compound  symmetry  case  method  result
PtTe2  -  sheet  PBE  EA 4.01 eV
AlBSb<sub>2</sub>(11-20) slab  R3m  8.0-Å-thick slab  PBEsol  surface formation energy 0.54 J/m²